Simulation summary

crystal; symmetry; system; theory; calculated band gap [eV]; experimental value
LaCoSn6 intermetallic; No. 123; -; HSE; 0.00; -
C5H5NS3; No. 2; -; HSE06+D3(BJ); 2.12; -
PbZrS3; Pm-3m; -; SCAN+rVV10; 0.84; -
SnTe (tin telluride); No. 62; under uniaxial strain of +1% in the [010] direction, other dimensions fixed; r²SCAN; 0.42; unstrained SnTe (NaCl type, Fm-3m): band gap = 0.18 eV (at L)